crystal; symmetry; theory; reflectance at 450 nm [%]; reflectance at 550 nm [%]; reflectance at 633 nm [%]; reflectance at 650 nm [%]
Ti4Ni15Sb; P4/mmm; r2SCAN; 66; 63; 66; 67